When tetragonal TiCu5In2 [P4/mmm, No. 123] is calculated with r²SCAN, the states at the Fermi level is 0.33 per eV per atom.
We ran r²SCAN on orthorhombic Ca3Zn8Sn3 [Immm, No. 71] and found that its states at the Fermi level is 0.35 per eV per atom.
When orthorhombic Mg14GaSb [Amm2, No. 38] is calculated with r²SCAN, the bulk modulus is 42 GPa.
When monoclinic Ca2Ir2GaGe3 [Cm, No. 8] is calculated with r²SCAN, the nearest neighbours (Ir–Ge) is 2.52 Å, the nearest neighbours (Ir–Ga) is 2.56 Å and the nearest neighbours (Ca–Ir) is 2.95 Å.
When tetragonal Ta4Nb3Zn [P4/mmm, No. 123] is calculated with r²SCAN, the unscreened plasma energy of free electrons is 5.75 eV, the least unscreened plasma energy over polarisations is 3.72 eV, the lowest plasmon is 20.46 eV, the plasmonic quality −ε1/ε2 at 633 nm is 0.32, the sunlight absorbed by an opaque piece is 34 % and the daylight through a 10 nm film is 24 %.
When orthorhombic YOsB4 [Pbam, No. 55] is calculated with r²SCAN, the electrons per atom (filled shells, Y 4d) is 2.0, the band centre from the Fermi level (filled shells, Y 4d) is -4.49 eV, the electrons per atom (filled shells, Os 5d) is 6.7, the band centre from the Fermi level (filled shells, Os 5d) is -3.73 eV, the electrons per atom (filled shells, B 2p) is 2.5 and the band centre from the Fermi level (filled shells, B 2p) is -5.17 eV.
When BaAuO2 [P63/mmc] is calculated with r²SCAN, the states at Fermi level with spin-orbit coupling is 0.70 per eV per atom.
When trigonal Ce2PH2I [P-3m1, No. 164] is calculated with r²SCAN, the energy of formation is -1.28 eV/atom.